Compound	System	Theory	Density of states within about 0.2 eV of the Fermi energy [states/eV per atom]
tungsten(IV) telluride	two-dimensional (2D) nanosheet	WC	0.167